Calculations on the reaction Ru(EtCp)2(g) + CH3OH(g) → Ru(s) + 2 EtCpH(g) + HCHO(g) (EtCpH: 1-ethylcyclopentadiene) with ωB97M(2) with measured sublimation enthalpies (remark: the same calculation in ωB97M-V missed its lab check) yield a ΔH(298 K) of reaction of 1.95 eV.

Calculations on the net ALD reaction IrF6 (g) + 3/4 Si2H6 (g) → Ir (s) + 3/2 SiF4 (g) + 9/4 H2 (g) with CCSD(T) with measured sublimation enthalpies yield a ΔH(298 K) of reaction of -16.25 eV.

With ωB97M(2) with measured sublimation enthalpies, we obtain for the formation of solid molybdenum from MoBr4(g) and 4/3 (CH3)2NNH2(g) with evolution of 4/3 CH3NCH2(g), 2/3 N2(g) and 4 HBr(g) (remark: the same calculation in ωB97M-V missed its lab check) a ΔH(298 K) of reaction of 0.24 eV.

With CCSD(T) with measured sublimation enthalpies, we obtain for the reaction Rh(EtCp)(cod)(g) + 81/2 O3(g) → Rh(s) + 15 CO2(g) + 81/2 O2(g) + 21/2 H2O(g) (cod: 1,5-cyclooctadiene) a ΔH(298 K) of reaction of -149.61 eV.